DFT results

Si2Cl6* → SiCl2SiCl3* + Cl* on Ni/Si-terminated NiSi(111) with 1.9 Me-amd per nm², 1.54 nm² cell, Me-amd: N,N'-dimethylacetamidinate by rev-vdW-DF2 (remark: the search may have missed a lower arrangement of the layer) -> Si-Cl distance in the transition state (breaking bond) 2.17 Å, magnitude of the transition state's imaginary frequency (rigid slab) 69 cm-1, net Bader charge on the adsorbate in the transition state -0.47 e, zero-point correction to the forward barrier -0.04 eV
the reaction SiH3Cl* → SiH3* + Cl* on Si-terminated CoSi2(111) precovered with 0.7 iPr-dad per nm², 1.49 nm² cell, iPr-dad: 1,4-diisopropyl-1,4-diazabutadiene by rev-vdW-DF2 -> Si-Cl distance in the transition state (breaking bond) 2.36 Å, magnitude of the transition state's imaginary frequency (rigid slab) 165 cm-1, net Bader charge on the adsorbate in the transition state -0.32 e, zero-point correction to the forward barrier -0.04 eV